DFT results

According to MACE-MPA-0 (machine-learned potential), cubic Ni2Co21B6 (Fm-3m, cubic) has a VRH shear modulus G of 96.93 GPa, a Hill Young's modulus E_H of 254.7 GPa, an elastic stiffness coefficient c11 of 346.3 GPa, an elastic stiffness coefficient c12 of 169.3 GPa, an elastic stiffness coefficient c44 of 103.0 GPa and a Hill-averaged Poisson ratio of 0.314.
According to MACE-MPA-0 (machine-learned potential), MgCd2Zn3O6 (P3m1) has a VRH shear modulus G of 29.89 GPa, a Hill Young's modulus E_H of 82.07 GPa, an elastic stiffness coefficient c11 of 146.0 GPa, an elastic stiffness coefficient c12 of 83.03 GPa, an elastic stiffness coefficient c13 of 83.62 GPa and an elastic stiffness coefficient c33 of 181.5 GPa.
According to SevenNet-l3i5 (machine-learned potential), monoclinic YSc4AlN6 (C2, monoclinic) has a VRH shear modulus G of 124.7 GPa and a Hill Young's modulus E_H of 309.1 GPa.
At the SevenNet-0 (machine-learned potential) level, rhombohedral ordered InGa0.5Al0.5O3 (R3, rhombohedral) shows a VRH shear modulus G of 69.16 GPa, a Hill Young's modulus E_H of 183.1 GPa, an elastic stiffness coefficient c11 of 293.9 GPa, an elastic stiffness coefficient c12 of 142.0 GPa, an elastic stiffness coefficient c13 of 109.5 GPa and an elastic stiffness coefficient c33 of 258.9 GPa.
At the PET-OMat-S+D3(BJ) (machine-learned potential) level, trigonal Ga3Al3PAs5 (P3m1, trigonal) (on the lattice of In3Al3PAs5) shows a VRH shear modulus G of 38.32 GPa, a Hill Young's modulus E_H of 87.33 GPa, an elastic stiffness coefficient c11 of 97.35 GPa, an elastic stiffness coefficient c12 of 15.88 GPa, an elastic stiffness coefficient c13 of 8.54 GPa and an elastic stiffness coefficient c33 of 102.8 GPa.
At the PET-OMat-S (machine-learned potential) level, rhombohedral Li2BiSbS6 (R-3, rhombohedral) shows a VRH shear modulus G of 8.82 GPa, a Hill Young's modulus E_H of 23.31 GPa, an elastic stiffness coefficient c11 of 36.87 GPa, an elastic stiffness coefficient c12 of 19.19 GPa, an elastic stiffness coefficient c13 of 13.25 GPa and an elastic stiffness coefficient c33 of 32.33 GPa.
According to PET-OMAD-S (machine-learned potential), orthorhombic La3Mo2N3O4 (Immm, orthorhombic) has a VRH shear modulus G of 55.78 GPa, a Hill Young's modulus E_H of 151.2 GPa, a Hill-averaged Poisson ratio of 0.355, a polycrystalline P-wave velocity of 5.811 km/s, a polycrystalline transverse sound velocity of 2.754 km/s and a Θ_D (elastic) of 387.9 K.
At the PET-OMat-S (machine-learned potential) level, tetragonal Sr2MnVO6 (P4/mmm, tetragonal) shows a VRH shear modulus G of 61.71 GPa and a Hill Young's modulus E_H of 155.7 GPa.
According to PET-MAD-S 1.6 (machine-learned potential), tetragonal RbGaF4 (I-4m2, tetragonal) has a VRH shear modulus G of 11.73 GPa, a Hill Young's modulus E_H of 30.31 GPa, an elastic stiffness coefficient c11 of 47.52 GPa, an elastic stiffness coefficient c12 of 13.60 GPa, an elastic stiffness coefficient c13 of 16.67 GPa and an elastic stiffness coefficient c33 of 32.09 GPa.
According to SevenNet-l3i5 (machine-learned potential), Li2TaNbO6 (R-3) has a VRH shear modulus G of 85.05 GPa, a Hill Young's modulus E_H of 211.6 GPa, an elastic stiffness coefficient c11 of 244.7 GPa, an elastic stiffness coefficient c12 of 58.93 GPa, an elastic stiffness coefficient c13 of 97.70 GPa and an elastic stiffness coefficient c33 of 244.4 GPa.
According to SevenNet-0 (machine-learned potential), hexagonal Ru2CoNi (P-6m2, hexagonal) has a VRH shear modulus G of 55.02 GPa, a Hill Young's modulus E_H of 153.1 GPa, an elastic stiffness coefficient c11 of 303.8 GPa, an elastic stiffness coefficient c12 of 230.5 GPa, an elastic stiffness coefficient c13 of 157.3 GPa and an elastic stiffness coefficient c33 of 405.1 GPa.
Experimentally, Sn (I41/amd) has a Young's modulus of 55 GPa (298 K). Experimentally, Sn (tetragonal, I41/amd) has a shear modulus of 18.4 GPa. According to MACE-MPA-0 (machine-learned potential), Sn (Pm-3m) has a VRH shear modulus G of 16.17 GPa, a Hill Young's modulus E_H of 43.36 GPa, an elastic stiffness coefficient c11 of 110.2 GPa, an elastic stiffness coefficient c12 of 12.88 GPa and an elastic stiffness coefficient c44 of 6.02 GPa.
At the SevenNet-0 (machine-learned potential) level, Cr5PtNi4 (P4/mmm) shows a VRH shear modulus G of 70.91 GPa, a Hill Young's modulus E_H of 193.9 GPa, an elastic stiffness coefficient c11 of 389.6 GPa, an elastic stiffness coefficient c12 of 118.5 GPa, an elastic stiffness coefficient c13 of 210.1 GPa and an elastic stiffness coefficient c33 of 345.8 GPa.
At the GGA-PBE level, zinc-blende SiGe (F-43m) shows a VRH shear modulus G of 57.02 GPa, a Hill Young's modulus E_H of 136.1 GPa, an elastic stiffness coefficient c11 of 131.8 GPa, an elastic stiffness coefficient c12 of 45.19 GPa and an elastic stiffness coefficient c44 of 68.52 GPa.
At the PET-MAD-S 1.6 (machine-learned potential) level, In2GaP2Sb (P3m1) shows a VRH shear modulus G of 30.15 GPa, a Hill Young's modulus E_H of 77.33 GPa, an elastic stiffness coefficient c11 of 106.1 GPa, an elastic stiffness coefficient c12 of 39.52 GPa, an elastic stiffness coefficient c13 of 31.89 GPa and an elastic stiffness coefficient c33 of 114.4 GPa.
At the PET-OMat-S (machine-learned potential) level, tetragonal In6NSb5 (P-4m2, tetragonal) shows a VRH shear modulus G of 18.52 GPa, a Hill Young's modulus E_H of 48.44 GPa, an elastic stiffness coefficient c11 of 69.80 GPa, an elastic stiffness coefficient c12 of 24.65 GPa, an elastic stiffness coefficient c13 of 33.56 GPa and an elastic stiffness coefficient c33 of 55.38 GPa.
According to SevenNet-0 (machine-learned potential), trigonal NiCuMg (P3m1, trigonal) has a VRH shear modulus G of 34.38 GPa, a Hill Young's modulus E_H of 93.04 GPa, an elastic stiffness coefficient c11 of 138.4 GPa, an elastic stiffness coefficient c12 of 98.12 GPa, an elastic stiffness coefficient c13 of 72.00 GPa and an elastic stiffness coefficient c33 of 190.7 GPa.
According to MACE-MPA-0 (machine-learned potential), cubic La2RuAlO6 (Fm-3m, cubic) has a VRH shear modulus G of 60.41 GPa, a Hill Young's modulus E_H of 164.0 GPa, an elastic stiffness coefficient c11 of 321.3 GPa, an elastic stiffness coefficient c12 of 127.4 GPa, an elastic stiffness coefficient c44 of 43.58 GPa and a Hill-averaged Poisson ratio of 0.358.
According to rigid-ion Morse (force field), cubic ordered Mg0.75Zn0.25O (Pm-3m, cubic) has a VRH shear modulus G of 103.5 GPa, a Hill Young's modulus E_H of 258.8 GPa, an elastic stiffness coefficient c11 of 299.8 GPa, an elastic stiffness coefficient c12 of 109.4 GPa and an elastic stiffness coefficient c44 of 109.4 GPa.
According to SevenNet-0 (machine-learned potential), monoclinic Mg3N2O8 (P21/c, monoclinic) has a VRH shear modulus G of 39.04 GPa, a Hill Young's modulus E_H of 99.54 GPa, a Hill-averaged Poisson ratio of 0.275, a polycrystalline P-wave velocity of 6.910 km/s, a polycrystalline transverse sound velocity of 3.849 km/s and a Θ_D (elastic) of 572.1 K.
According to PET-MAD-S 1.6 (machine-learned potential), monoclinic GaY2BP4 (Pm, monoclinic) has a VRH shear modulus G of 51.69 GPa, a Hill Young's modulus E_H of 128.9 GPa, a Hill-averaged Poisson ratio of 0.247, a polycrystalline P-wave velocity of 6.257 km/s, a polycrystalline transverse sound velocity of 3.628 km/s and a Θ_D (elastic) of 440.1 K.
At the PET-OMAD-S (machine-learned potential) level, orthorhombic CuGaZn (Pmmm, orthorhombic) shows a VRH shear modulus G of 34.03 GPa, a Hill Young's modulus E_H of 90.55 GPa, a Hill-averaged Poisson ratio of 0.330, a polycrystalline P-wave velocity of 4.346 km/s, a polycrystalline transverse sound velocity of 2.187 km/s and a Θ_D (elastic) of 293.1 K.
According to GGA-PBEsol, rhombohedral ordered MgS0.5Se0.5 (R3m, rhombohedral) has a VRH shear modulus G of 16.56 GPa, a Hill Young's modulus E_H of 44.98 GPa, an elastic stiffness coefficient c11 of 80.86 GPa, an elastic stiffness coefficient c12 of 41.25 GPa and an elastic stiffness coefficient c13 of 35.86 GPa.
According to PET-MAD-S 1.6+D3(BJ) (machine-learned potential), Na2ZrMoO6 (R3) has a VRH shear modulus G of 57.85 GPa, a Hill Young's modulus E_H of 150.3 GPa, an elastic stiffness coefficient c11 of 221.8 GPa, an elastic stiffness coefficient c12 of 90.02 GPa, an elastic stiffness coefficient c13 of 79.68 GPa and an elastic stiffness coefficient c33 of 186.6 GPa.